{"formula": "Zn4HfSc3", "sg": "P4/mmm, no. 123", "xc": "r2SCAN meta-GGA", "absorptive part of the interband relative permittivity at 0.5 eV": 29, "absorptive part of the interband relative permittivity at 0.75 eV": 7.9, "absorptive part of the interband relative permittivity at 1 eV": 12, "absorptive part of the interband relative permittivity at 1.25 eV": 20, "absorptive part of the interband relative permittivity at 1.5 eV": 24, "absorptive part of the interband relative permittivity at 2 eV": 20}
{"formula": "Ca2Ir2Al", "sg": "Immm", "xc": "r2SCAN meta-GGA", "absorptive part of the interband relative permittivity at 0.5 eV": 29, "absorptive part of the interband relative permittivity at 0.75 eV": 21, "absorptive part of the interband relative permittivity at 1 eV": 16, "absorptive part of the interband relative permittivity at 1.25 eV": 20, "absorptive part of the interband relative permittivity at 1.5 eV": 12, "absorptive part of the interband relative permittivity at 2 eV": 14}
{"formula": "Au5Pd6Ti", "sg": "Cmmm, no. 65", "xc": "r2SCAN meta-GGA", "absorptive part of the interband relative permittivity at 3 eV": 13, "absorptive part of the interband relative permittivity at 5 eV": 5.6}
{"formula": "Al5InSc6", "sg": "Immm, no. 71", "xc": "r2SCAN meta-GGA", "absorptive part of the interband relative permittivity at 0.5 eV": 12, "absorptive part of the interband relative permittivity at 0.75 eV": 15, "absorptive part of the interband relative permittivity at 1 eV": 19, "absorptive part of the interband relative permittivity at 1.25 eV": 26, "absorptive part of the interband relative permittivity at 1.5 eV": 40, "absorptive part of the interband relative permittivity at 2 eV": 28}
{"formula": "CdYbBaSb2", "sg": "Cmc21, no. 36", "xc": "r²SCAN+rVV10", "absorptive part of the interband relative permittivity at 0.5 eV": 6.8, "absorptive part of the interband relative permittivity at 0.75 eV": 5.0, "absorptive part of the interband relative permittivity at 1 eV": 4.3, "absorptive part of the interband relative permittivity at 1.25 eV": 4.1, "absorptive part of the interband relative permittivity at 1.5 eV": 3.6, "absorptive part of the interband relative permittivity at 2 eV": 5.6}
{"formula": "GaInAg6", "sg": "P4/mmm, no. 123", "xc": "r2SCAN meta-GGA", "absorptive part of the interband relative permittivity at 3 eV": 5.4, "absorptive part of the interband relative permittivity at 5 eV": 3.8}
{"formula": "GaV12As3", "sg": "Pmmm, no. 47", "xc": "r2SCAN meta-GGA", "absorptive part of the interband relative permittivity at 0.5 eV": 71, "absorptive part of the interband relative permittivity at 0.75 eV": 50, "absorptive part of the interband relative permittivity at 1 eV": 41, "absorptive part of the interband relative permittivity at 1.25 eV": 45, "absorptive part of the interband relative permittivity at 1.5 eV": 40, "absorptive part of the interband relative permittivity at 2 eV": 36}
{"formula": "Sn4CuY2", "sg": "Amm2, no. 38", "xc": "r2SCAN meta-GGA", "absorptive part of the interband relative permittivity at 0.5 eV": 67, "absorptive part of the interband relative permittivity at 0.75 eV": 39, "absorptive part of the interband relative permittivity at 1 eV": 37, "absorptive part of the interband relative permittivity at 1.25 eV": 30, "absorptive part of the interband relative permittivity at 1.5 eV": 27, "absorptive part of the interband relative permittivity at 2 eV": 23}
{"formula": "Ga4CuCoSc2", "sg": "Amm2, no. 38", "xc": "r2SCAN meta-GGA", "absorptive part of the interband relative permittivity at 3 eV": 15, "absorptive part of the interband relative permittivity at 5 eV": 11}
{"formula": "Sr2PdCuIn4", "sg": "Amm2", "xc": "r2SCAN meta-GGA", "absorptive part of the interband relative permittivity at 3 eV": 13, "absorptive part of the interband relative permittivity at 5 eV": 3.9}
{"formula": "LiTeI4", "sg": "Cccm, no. 66", "xc": "r²SCAN+rVV10", "absorptive part of the interband relative permittivity at 3 eV": 15, "absorptive part of the interband relative permittivity at 5 eV": 0.31}
{"formula": "Ga3PdZr2", "sg": "P63/mmc, no. 194", "xc": "r2SCAN meta-GGA", "absorptive part of the interband relative permittivity at 3 eV": 13, "absorptive part of the interband relative permittivity at 5 eV": 13}
{"formula": "Zn2Ag4MgBa", "sg": "R-3m, no. 166", "xc": "r2SCAN meta-GGA", "absorptive part of the interband relative permittivity at 0.5 eV": 101, "absorptive part of the interband relative permittivity at 0.75 eV": 58, "absorptive part of the interband relative permittivity at 1 eV": 33, "absorptive part of the interband relative permittivity at 1.25 eV": 25, "absorptive part of the interband relative permittivity at 1.5 eV": 18, "absorptive part of the interband relative permittivity at 2 eV": 7.2}
{"formula": "Ni2RuIr", "sg": "I-4m2", "xc": "r2SCAN meta-GGA", "absorptive part of the interband relative permittivity at 0.5 eV": 85, "absorptive part of the interband relative permittivity at 0.75 eV": 70, "absorptive part of the interband relative permittivity at 1 eV": 69, "absorptive part of the interband relative permittivity at 1.25 eV": 61, "absorptive part of the interband relative permittivity at 1.5 eV": 67, "absorptive part of the interband relative permittivity at 2 eV": 50}
{"formula": "Ga2ZnAg3", "sg": "Pmmn, no. 59", "xc": "r2SCAN meta-GGA", "absorptive part of the interband relative permittivity at 3 eV": 10, "absorptive part of the interband relative permittivity at 5 eV": 3.5}
{"formula": "CdPd5As", "sg": "P4/mmm, no. 123", "xc": "r2SCAN meta-GGA", "absorptive part of the interband relative permittivity at 0.5 eV": 25, "absorptive part of the interband relative permittivity at 0.75 eV": 34, "absorptive part of the interband relative permittivity at 1 eV": 40, "absorptive part of the interband relative permittivity at 1.25 eV": 32, "absorptive part of the interband relative permittivity at 1.5 eV": 32, "absorptive part of the interband relative permittivity at 2 eV": 21}
{"formula": "Al4CuFe3", "sg": "P4/mmm, no. 123", "xc": "r2SCAN meta-GGA", "absorptive part of the interband relative permittivity at 0.5 eV": 72, "absorptive part of the interband relative permittivity at 0.75 eV": 53, "absorptive part of the interband relative permittivity at 1 eV": 35, "absorptive part of the interband relative permittivity at 1.25 eV": 23, "absorptive part of the interband relative permittivity at 1.5 eV": 22, "absorptive part of the interband relative permittivity at 2 eV": 18}
{"formula": "Sc6As3SeS2", "sg": "C2/m", "xc": "r2SCAN meta-GGA", "absorptive part of the interband relative permittivity at 3 eV": 7.8, "absorptive part of the interband relative permittivity at 5 eV": 8.1}
{"formula": "Zr3Cu2Zn", "sg": "P4/mmm", "xc": "r2SCAN meta-GGA", "absorptive part of the interband relative permittivity at 0.5 eV": 64, "absorptive part of the interband relative permittivity at 0.75 eV": 47, "absorptive part of the interband relative permittivity at 1 eV": 40, "absorptive part of the interband relative permittivity at 1.25 eV": 27, "absorptive part of the interband relative permittivity at 1.5 eV": 21, "absorptive part of the interband relative permittivity at 2 eV": 19}
{"formula": "CaSnGe", "sg": "Cmcm", "xc": "r2SCAN meta-GGA", "absorptive part of the interband relative permittivity at 3 eV": 11, "absorptive part of the interband relative permittivity at 5 eV": 5.9}
{"formula": "SmPdSb", "sg": "P63/mmc", "xc": "r2SCAN meta-GGA", "absorptive part of the interband relative permittivity at 3 eV": 12, "absorptive part of the interband relative permittivity at 5 eV": 8.8}
{"formula": "Mg2TaAlB8", "sg": "P6/mmm", "xc": "r2SCAN meta-GGA", "absorptive part of the interband relative permittivity at 0.5 eV": 24, "absorptive part of the interband relative permittivity at 0.75 eV": 23, "absorptive part of the interband relative permittivity at 1 eV": 23, "absorptive part of the interband relative permittivity at 1.25 eV": 17, "absorptive part of the interband relative permittivity at 1.5 eV": 15, "absorptive part of the interband relative permittivity at 2 eV": 12}
{"formula": "TbHg", "sg": "Pm-3m", "xc": "r2SCAN meta-GGA", "absorptive part of the interband relative permittivity at 3 eV": 13, "absorptive part of the interband relative permittivity at 5 eV": 6.0}
{"formula": "Sc5ZrGa6", "sg": "Cmmm", "xc": "r2SCAN meta-GGA", "absorptive part of the interband relative permittivity at 0.5 eV": 32, "absorptive part of the interband relative permittivity at 0.75 eV": 26, "absorptive part of the interband relative permittivity at 1 eV": 26, "absorptive part of the interband relative permittivity at 1.25 eV": 35, "absorptive part of the interband relative permittivity at 1.5 eV": 36, "absorptive part of the interband relative permittivity at 2 eV": 26}